Within r2SCAN+SOC, AlIn₅P₄Sb₂ (space group #156) is found to have an E_f of -0.3 eV/atom. Within PBEsol, TiNiGe4 (space group F222) is found to have an E_f of -0.2 eV/atom. Zr4Ti4Ag3Hg (space group I4mm) was studied in HSE06, where its E_f equals -0.1 eV/atom. Within LDA, YLiO₂ (yttrium lithium oxide) (space group #194) is found to have an E_f of -3.1 eV/atom. C₇Si₂Sn₇ (space group #156) was studied in MS1 (remark: doubtful: it includes the strain energy of another functional's geometry), where its E_f equals 1.1 eV/atom. Within PET-OMat-S (machine-learned potential), BaRhIrSi₂ (barium rhodium iridium silicide) (space group #119) is found to have an E_f of -0.8 eV/atom. Y₅Nb₂O₁₂ (yttrium niobium oxide) (space group #12) was studied in PBEsol, where its E_f equals -3.4 eV/atom. the Pd-Au-Al compound PdAuAl₂ (space group #164) was studied in r2SCAN, where its E_f equals -0.5 eV/atom. Cu6ZnO8 (space group Fm-3m) was studied in LDA (remark: doubtful: it includes the strain energy of another functional's geometry), where its E_f equals -0.9 eV/atom. Within PET-OMat-S (machine-learned potential), MnBeSe₂ (manganese beryllium selenide) (space group #122) (remark: not the ground state) is found to have an E_f of -0.6 eV/atom. the Ti-Cu compound Ti₅Cu₇ (space group #164) was studied in PBEsol, where its E_f equals 0.0 eV/atom. MgPd5Cd2 (space group I4/mmm) was studied in PBEsol, where its E_f equals -0.4 eV/atom. the Sr-Pd-Ag compound Sr₂PdAg (space group #123) was studied in RPA@r2SCAN, where its E_f equals -0.4 eV/atom. Within HSE06, MgV₂O₄ (magnesium vanadium oxide) (space group #63) (remark: not the ground state; doubtful) is found to have an E_f of -2.7 eV/atom. Within MACE-MPA-0 (machine-learned potential), the Y-Ti-Pt compound YTiPt₆ (space group #123) is found to have an E_f of -0.9 eV/atom. the Cr-Ru-Zn-Hg compound CrRu₂ZnHg (space group #59) was studied in optB86b-vdW (remark: doubtful: it includes the strain energy of another functional's geometry), where its E_f equals 0.2 eV/atom. Ru4Rh (space group I4/m) was studied in RPA@PBEsol (remark: doubtful: it includes the strain energy of another functional's geometry), where its E_f equals 0.1 eV/atom. Cs₂TlBr₃ (cesium thallium bromide) (space group #71) was studied in PET-OMat-S (machine-learned potential), where its E_f equals -1.6 eV/atom. the Ti-Ag-Al compound TiAg₂Al (space group #225) was studied in SOGGA, where its E_f equals -0.1 eV/atom. Within MS-PBEl, TiCo₂PtSi₅ (titanium cobalt platinum silicide) (space group #156) (remark: doubtful: it includes the strain energy of another functional's geometry) is found to have an E_f of -0.5 eV/atom. Ag5SbS4 (space group C2/m) was studied in PBEsol, where its E_f equals 0.0 eV/atom. Within HSE06, copper aluminium disulphide (space group #160) (remark: doubtful: it includes the strain energy of another functional's geometry) is found to have an E_f of -0.8 eV/atom. Within r2SCAN+rVV10, OPbSe₂Sr (space group #62) is found to have an E_f of -1.4 eV/atom. Within PBEsol, ordered Cd₀.₂₅Zn₀.₇₅Te (space group #115) is found to have an E_f of -0.4 eV/atom. ordered GeSe₀.₇₅Te₀.₂₅ (space group #6) was studied in LDA (remark: doubtful: it includes the strain energy of another functional's geometry), where its E_f equals -0.1 eV/atom. Within MACE-MPA-0 (machine-learned potential), Pb₃Ge₅ (lead germanide) (space group #160) is found to have an E_f of 0.2 eV/atom. Ge₅Se₅SnTe (space group #10) was studied in TPSS (remark: doubtful: it includes the strain energy of another functional's geometry), where its E_f equals -0.3 eV/atom. Within r2SCAN+SOC, SrAu₄As₄ (strontium gold arsenide) (space group #87) (remark: doubtful: it includes the strain energy of another functional's geometry) is found to have an E_f of -0.3 eV/atom. Within SCAN, CaMnCl₆ (calcium manganese chloride) (space group #148) (remark: doubtful: it includes the strain energy of another functional's geometry) is found to have an E_f of -1.7 eV/atom. TiSn₂Pt₂Te₁₀ (titanium tin platinum telluride) (space group #156) was studied in PET-OMAD-S (machine-learned potential) (remark: doubtful: it includes the strain energy of another functional's geometry), where its E_f equals -0.3 eV/atom. TaMoN2 (space group P-6m2) was studied in r2SCAN+D3(BJ), where its E_f equals -0.9 eV/atom. Within r2SCAN+D3(BJ), ScAl3S4F4 (space group P3m1) is found to have an E_f of -2.4 eV/atom.